Calculated properties

Within r2SCAN+U, AlCr7O12 (P3, #143) is found to have a theoretical minimum direct band gap of 2.68 eV.